According to PET-OMAD-S (machine-learned potential), the (110) surface of BaSrO2 in P4/mmm (8.2 Å film) has a surface energy of 0.4 J/m2.

According to SevenNet-0 (machine-learned potential), the (100) facet of Zr2CN in P4/nmm (film thickness 9.8 Å) has a surface energy of 2.5 J/m2.

At the HSE06@PBE level, GeSi3 in Cm shows a calculated band gap Eg of 1.1 eV.

According to r2SCAN+D3(BJ), a neutral selenium monovacancy (V_{Se}) (site 3 of 3) in HfSSe in Cm (vs. pure elements, 27 atoms/cell) has a formation energy of 4.0 eV.